Simulation summary

With DFT (PBEsol), we obtain for SrC$_{2}$ (strontium acetylide) (P2, No. 3) a modulus of rigidity (G) of 20 GPa and an elastic modulus of 53 GPa.
Calculations on Ta$_{3}$N$_{4}$ (P4/mmm, No. 123) with DFT (r2SCAN) yield a ρ of 12.30 g/cm3, a signed distance to the hull of all other phases (positive above) of 222 meV/atom, an atomisation energy per atom of 7.23 eV/atom and a total density of states (TDOS) at E$_{F}$ of 0.24 per eV per atom.
With DFT (r2SCAN), we obtain for NaTaWN$_{4}$ (P-1, No. 2) a cell volume per atom of 13.3 Å³/atom.
With r2SCAN+rVV10, we obtain for Fe$_{4}$S$_{3}$ (Cmcm, No. 63) a net magnetic moment μ of 0.00 Bohr magnetons per atom.
With r2SCAN+rVV10, we obtain for Te$_{2}$S$_{5}$ (P2/c, No. 13) an enthalpy of formation of 0.06 eV/atom.
Calculations on AuCrF$_{7}$ (P-1, No. 2) with r2SCAN+U+rVV10 yield a ρ of 5.49 g/cm3 and a signed distance to the hull of all other phases (positive above) of 12 meV/atom.
With DFT (r2SCAN), we obtain for LiMnP (P4/nmm) a ρ of 3.14 g/cm3 and an atomisation energy per atom of 3.50 eV/atom. In experiments on LiMnP (P4/nmm), the density is 3.05 g/cm³ (LiMnP type, measured density).
With r2SCAN+U, we obtain for CuVF$_{4}$ (P2$_{1}$/c, No. 14) a ρ of 4.47 g/cm3, a signed distance to the hull of all other phases (positive above) of 101 meV/atom and a total density of states (TDOS) at E$_{F}$ of 0.25 per eV per atom.
With r2SCAN+U, we obtain for CuCoB2O5 (C2/c) a net magnetic moment μ of 0.00 Bohr magnetons per atom.
With DFT (r2SCAN), we obtain for Co3NiSi8 (Pm-3m) a cell volume per atom of 12.6 Å³/atom.
With DFT (r2SCAN), we obtain for Li$_{3}$InP$_{2}$ (I-42d, No. 122) a net magnetic moment μ of 0.00 Bohr magnetons per atom.
With DFT (r2SCAN), we obtain for KGaH$_{4}$ (potassium tetrahydrogallate) (Pnma, No. 62) a bulk modulus of 13 GPa.
With r2SCAN+rVV10, we obtain for AlCrGeSe5 (Pnma) a cell volume per atom of 25.4 Å³/atom.
Calculations on CuSc$_{2}$O$_{4}$ (C2/c, No. 15) with DFT (r2SCAN) yield a maximum local moment m$_{max}$ of 0.62 μB, a magnetisation μ$_{0M}$ of 0.00 T and an E(lowest non-FM order) − E(FM) of -4 meV per magnetic atom.
With DFT (r2SCAN), we obtain for Ca$_{5}$Nb$_{3}$O$_{12}$ (P2$_{1}$/c, No. 14) a ρ of 4.43 g/cm3, a signed distance to the hull of all other phases (positive above) of 39 meV/atom and an atomisation energy per atom of 6.36 eV/atom.
Calculations on Sc$_{2}$SnSe$_{5}$ (C2/c, No. 15) with r2SCAN+rVV10 yield an enthalpy of formation of -1.29 eV/atom.